DFT results

[rev-vdW-DF2] Co2Se in Cmcm, with the lattice vectors of Co2Te: mean distance to the nearest neighbour = 2.365 Å, mean distance from the Se site to its 4 nearest neighbours = 2.368 Å
[PBEsol] InFeGaF6 in C2, up-up-down-down magnetic structure: mean distance to the nearest neighbour = 2.018 Å
[r²SCAN] Ti7Ni6 in R-3m, under biaxial strain of +1.5% in the (0001) plane, other dimensions fixed: mean distance to the nearest neighbour = 2.530 Å, shortest distance from Ni to its first shell of neighbours = 2.414 Å, longest distance from Ni to its first shell of neighbours = 3.009 Å
[r²SCAN] CaGeSe2O8 in R-3m, on the lattice of CaGeS2O8: mean distance to the nearest neighbour = 1.748 Å, mean distance from the Se site to its 4 nearest neighbours = 1.643 Å
[r²SCAN] Sr2Pd4As3Pb in P-4m2, under biaxial strain of -2.25% in the (110) plane, other dimensions fixed: mean distance to the nearest neighbour = 2.671 Å, shortest distance from Pd to its first shell of neighbours = 2.412 Å, longest distance from Pd to its first shell of neighbours = 2.683 Å
[r²SCAN] rhombohedral LaCuO3, uniaxial strain ∥ [0001]: -3%, transverse dimensions constant: mean distance to the nearest neighbour = 2.038 Å, shortest distance from La to its first shell of neighbours = 2.467 Å, longest distance from La to its first shell of neighbours = 2.670 Å
[r²SCAN] Ni3AuSn2Sb in Cm, under biaxial strain of +3% in the (001) plane, other dimensions fixed: mean distance to the nearest neighbour = 2.599 Å, shortest distance from Au to its first shell of neighbours = 2.633 Å, longest distance from Au to its first shell of neighbours = 2.854 Å
[HSE06+D3] Hf2PtSe3Te3 in Cm, uniaxial strain ∥ [100]: +1.6%, transverse dimensions constant: mean distance to the nearest neighbour = 2.635 Å, shortest distance from Pt to its first shell of neighbours = 2.523 Å, longest distance from Pt to its first shell of neighbours = 2.705 Å
[HSE06] MgBeCd4S6 in Cm, with the lattice vectors of MgBeHg4S6: mean distance to the nearest neighbour = 2.348 Å, mean distance from the Cd site to its 4 nearest neighbours = 2.560 Å
[HSE06] fergusonite yttrium niobate in C2/c, applied [100]–[010] shear of +2.25%: mean distance to the nearest neighbour = 1.941 Å, shortest distance from O to its first shell of neighbours = 1.840 Å, longest distance from O to its first shell of neighbours = 1.912 Å
[HSE06] SrZrTi2O7 in C2, on the lattice of CaZrTi2O7: mean distance to the nearest neighbour = 1.872 Å, mean distance from the Sr site to its 6 nearest neighbours = 2.409 Å
[HSE06] MgHg2S3 in Cc, uniaxial strain ∥ [010]: +2.4%, transverse dimensions constant: mean distance to the nearest neighbour = 2.509 Å, shortest distance from S to its first shell of neighbours = 2.470 Å, longest distance from S to its first shell of neighbours = 2.587 Å
[r²SCAN] TaW3Cu2 in Cmmm, +3% uniaxial strain along [010], other dimensions held: mean distance to the nearest neighbour = 2.661 Å, shortest distance from Cu to its first shell of neighbours = 2.633 Å, longest distance from Cu to its first shell of neighbours = 3.255 Å
[PBEsol] RbKZnTe in F-43m, with the lattice vectors of RbKHgTe: mean distance to the nearest neighbour = 3.600 Å, mean distance from the Zn site to its 8 nearest neighbours = 3.600 Å
[r²SCAN] Pb2SiTeSe3 in P2_1/m, with the lattice vectors of Ba2SiTeSe3: mean distance to the nearest neighbour = 2.495 Å, mean distance from the Pb site to its 11 nearest neighbours = 3.616 Å
[PBEsol] Bi2CN2O2 in P-3m1, with the lattice vectors of Y2CN2O2: mean distance to the nearest neighbour = 1.818 Å, mean distance from the Bi site to its 7 nearest neighbours = 2.368 Å